Calculated properties

With PBEsol on HSE06 geometries, we obtain for Be on Al's site next to Y on Al's site in wurtzite AlN in P63mc (charge 0, spin 1/2, about C1 symmetry, nucleus: Al with 4 N at 1.88 to 1.90 Å, 4.37 Å from the atom with the most spin) a quadrupole coupling eQVzz/h of ²⁷Al of -1.55 MHz and a net spin on the atom (in its Voronoi cell) of 0.016 electrons.